DFT results

At the rev-vdW-DF2//r2SCAN+rVV10 level, the etch step (*N)Si(OH)3 + H2O(g) + NH3(g) → *NH + NH3(g) + Si(OH)4(g) (H2O breaking the last Si-N back bond, with NH3 as the proton's relay; once the site has reacted with 2 H2O) on β-Si₃N₄(0001) surface with 6.0 NH₂ and 6.0 NH groups per nm² (cell area 1.50 nm²) (remark: not checked against measurements) shows a reaction energy (from the separated reactants to the separated products) of -0.10 eV. According to RPBE//rev-vdW-DF2, Zn(C₂H₅)₂* → Zn(C₂H₅)* + C₂H₅* on W(110) (remark: this method puts whole depositions too far uphill) has a reaction energy (each species adsorbed separately) of -0.86 eV. According to HSE06-D3(BJ)//r2SCAN+rVV10, the reaction O-WF5* + H2O → O-WF4(OH)* + HF (co-reactant's ligand exchange; following O-H* + WF6 → O-WF5* + HF; the grafted W is bonded to one O of the surface) on hydroxylated α-Al2O3(0001), with 15.3 bridging OH per nm² (1.37 nm² cell) (remark: not checked against measurements; other bonds change too) has a reaction energy (from the separated reactants to the separated products) of -0.07 eV, a reaction energy (from the separated reactants to the adsorbed products, before desorption) of -0.76 eV and a desorption energy of the gaseous product of 0.69 eV. At the RPBE//rev-vdW-DF2 level, the elementary step O₃* → O₂* + O* on PF₃-covered Ru(0001) with 2.9 preadsorbed PF₃ per nm² (A = 1.02 nm²) (remark: not checked against measurements; an adsorbed state may be short-lived; only a state on top of the layer, and a chemisorbed one may have been missed; it may split as it lands) shows a reaction energy (each species adsorbed separately) of -5.28 eV.